Computed values

At the r2SCAN level, Ca2GaSbO6 [I4/m] shows a mean electronic relative permittivity of 3.890, a long-wavelength refractive index (mean over directions) of 1.972 and a birefringence (extraordinary less ordinary index) of 0.019.

At the r2SCAN level, pyrochlore Lu2Ti2O7 [Fd-3m] (+0.5% uniaxial strain along [001]) shows a mean electronic relative permittivity of 5.475, a long-wavelength refractive index (mean over directions) of 2.340 and a birefringence (extraordinary less ordinary index) of 0.006.

According to PBEsol, Hg₂ZnRb₃Cs₃Te₃ [Imm2, no. 44] has a mean electronic relative permittivity of 6.646 and a long-wavelength refractive index (mean over directions) of 2.578.

At the PBEsol level, InCuGeS₄ [I-4, no. 82] (+1% biaxial strain in the (100) plane) (remark: doubtful) shows a mean electronic relative permittivity of 7.898 and a long-wavelength refractive index (mean over directions) of 2.810.

According to PBEsol, SnHgNa₂SSe₃ [Cm, no. 8] (remark: doubtful) has a mean electronic relative permittivity of 6.176 and a long-wavelength refractive index (mean over directions) of 2.485.

According to PBEsol, GaAl2BP4 [R3m] (remark: doubtful) has a mean electronic relative permittivity of 9.694 and a long-wavelength refractive index (mean over directions) of 3.114.

At the AK13 level, YSbV₂O₈ [P2, no. 3] shows a mean electronic relative permittivity of 3.981 and a long-wavelength refractive index (mean over directions) of 1.995.

At the r2SCAN level, ordered CaHg₀.₅Zn₀.₅Te₂ [R3m, no. 160] (remark: doubtful) shows a mean electronic relative permittivity of 6.610 and a long-wavelength refractive index (mean over directions) of 2.571.

According to r²SCAN+D3(BJ)-ATM, ZnNa₂SiS₄ [I-4, no. 82] has a mean electronic relative permittivity of 4.099, a long-wavelength refractive index (mean over directions) of 2.025 and a birefringence (extraordinary less ordinary index) of -0.005.

At the PBEsol level, magnesium gallium selenide (MgGa₂Se₄) [I-42m, no. 121] (remark: doubtful) shows a mean electronic relative permittivity of 7.116, a mean lattice thermal conductivity at 300 K of 8.660 W/(m K), a lattice thermal conductivity across the c axis at 300 K of 10.77 W/(m K), a lattice thermal conductivity along the c axis at 300 K of 4.431 W/(m K), a mean lattice thermal conductivity at 300 K with a single isotope of each element of 8.935 W/(m K) and a long-wavelength refractive index (mean over directions) of 2.668.

At the PBEsol level, AlZnSbTe [R3m, no. 160] (+1% uniaxial strain along [1-100]) (remark: doubtful) shows a mean electronic relative permittivity of 10.54 and a long-wavelength refractive index (mean over directions) of 3.247.

According to PBEsol, Cd3Zn3S5Se [P3m1] (remark: doubtful) has a mean electronic relative permittivity of 6.483 and a long-wavelength refractive index (mean over directions) of 2.546.